Simulation summary

Li3Zn [Fm-3m] | r2SCAN, from the optical spectrum | ωp,intra 6.97 eV